First-principles data

[r²SCAN] MgZrIrCo in F-43m, cubic, +3% (110) biaxial strain: lowest zone-center optical phonon frequency (negative if imaginary) = 155.3 cm^-1
[rVV10] YZr2Al in P4/mmm, tetragonal: lowest zone-center optical phonon frequency (negative if imaginary) = 139.2 cm^-1